DFT results

[WC] SnCu intermetallic in Cmcm (remark: doubtful: it includes the strain energy of another functional's geometry): ΔE relative to P63/mmc = 59.61 meV/atom